First-principles data

We ran LAK on r²SCAN geometries on a Zn atom (bonded to 4 O at 1.87 to 2.04 Å) in amorphous In-Ga-Zn oxide (In:Ga:Zn = 1:3:2) (defect-free, quenched sample 5) (remark: such values missed their lab check; a learned potential made the glass) and found that its electric quadrupole interaction constant C_Q(⁶⁷Zn) is 26.6 MHz.